HISS run on Ca3Mg3Ge2O2 (space group Fmm2) finished: energy of mixing from Ca3GeO and Mg3GeO in the Imma structure = 33.03 meV/atom
HISS run on orthorhombic CaGe2Mg5O2 (space group Imm2, #44) finished: energy of mixing from Ca3GeO and Mg3GeO in the Imma structure = 34.02 meV/atom